DFT results

A Ga atom (bonded to 4 O; 3.54 Å from the defect) at an O vacancy (charge +2; the missing O was bonded to 2 In and 1 Ga; nearest metals Ga at 1.9 Å, In at 2.4 Å, In at 2.6 Å, Ga at 3.5 Å and Ga at 3.5 Å) in amorphous InGaZnO4 (cooled at 270 K/ps) was studied in r2SCAN meta-GGA (remark: not checked against measurements; a learned potential made the glass; without the cell's charged background, about 0.2 eV higher per unit of positive charge; with the core hole its sign may differ), where its Ga 1s binding energy shift without final-state effects, relative to the Ga average in the defect-free film equals 0.69 eV and its defect-induced initial-state shift in the Ga 1s binding energy of the same atom equals 0.03 eV.